When monoclinic RuV2O5 [No. 7] is calculated with r2SCAN+U, the calculated minimum vertical gap between the valence and conduction bands is 0.30 eV.
When tetragonal spinel CoV2O4 (double counting: fixed, bands: pbesol, kelvin: 600) is calculated with PBEsol+DMFT at 600 K with a fixed double counting, paramagnetic, the paramagnetic DMFT band gap is 0.0 eV, the maximum persistent local moment μ_loc (one Cartesian component, paramagnetic DMFT) is 2.77 Bohr magnetons and the maximum root-mean-square z component of the instantaneous local moment in DMFT is 2.81 Bohr magnetons.
When tetragonal WOCl4 [No. 79] is calculated with r2SCAN+U+rVV10, the E_form is -1.23 eV/atom. As measured, it has a formation enthalpy of -671.1 kJ/mol (298.15 K).
We ran r2SCAN meta-GGA on tetragonal Hf4PtSi5 [No. 137] and found that its E_form is -0.69 eV/atom.
We ran r2SCAN meta-GGA on monoclinic BaV3Au [No. 12] and found that its E_form is -0.23 eV/atom.
When SnMoN2 [Aem2] is calculated with r2SCAN+rVV10, the magnetization M is 0.00 Bohr magnetons per atom.
When orthorhombic TiMoPt2 [No. 51] is calculated with r2SCAN meta-GGA, the E_form is -0.69 eV/atom.
When tetragonal TiV2Mn4Ga [No. 139] is calculated with r2SCAN meta-GGA, the cell volume per atom is 13.2 Å³ per atom.
We ran r2SCAN meta-GGA on tetragonal CuZn2(PO4)2 [No. 108] and found that its elastic shear modulus is 26 GPa and its modulus of elasticity is 72 GPa.
When orthorhombic BaFe2O4 [No. 36] is calculated with r2SCAN meta-GGA, the bulk modulus K is 74 GPa.
We ran r2SCAN meta-GGA on monoclinic Tl2ScTiTe4 [No. 10] and found that its E_form is -0.86 eV/atom.
We ran AFQMC on the volume (with the RPA's size correction) on CeLu2MgN4 [Cmmm] and found that its V_AFQMC is 13.72 Å³ per atom, its auxiliary-field quantum Monte Carlo correction to the volume is 1.6 % and its AFQMC bulk modulus is 159 GPa.
We ran DFT (PBEsol) on WB2 [Cmcm] and found that its magnetization M is 0.00 Bohr magnetons per atom.
When orthorhombic PbAuInO5 [No. 68] is calculated with r2SCAN+rVV10, the magnetization M is 0.00 Bohr magnetons per atom.
When tetragonal Ti2CrGa5 [No. 123] is calculated with DFT (PBEsol), the elastic shear modulus is 77 GPa and the modulus of elasticity is 194 GPa.
We ran DFT (PBEsol) on the (111) face of cubic Fe6Al2C [No. 225] and found that its surface energy per unit area is 2.41 J/m^2.